At the ωB97X-D3(BJ) level, gaseous B2H6⁺ (doublet, cation of: diborane) shows a lowest Hirshfeld spin population on one H atom of 0.01 and a highest Hirshfeld spin population on one H atom of 0.24.
According to ωB97X-D3(BJ), gaseous RuH2Cl2⁺ (quartet, rearranged, cation of: dichlorodihydridoruthenium) has a lowest Hirshfeld spin population on one H atom of -0.03, a highest Hirshfeld spin population on one H atom of 0.01, a lowest Hirshfeld spin population on one Cl atom of 0.06 and a highest Hirshfeld spin population on one Cl atom of 0.42.